Calculated properties

crystal; space group; method; calculated direct band gap [eV]
Sr2PdGe2O7; Cmcm; r²SCAN; 2.35
SrF2; Pnma; r²SCAN; 8.15
imiterite (Ag2HgS2); P21/c; HSE06; 1.46
CuLiTe; F-43m, #216; HSE06; 2.09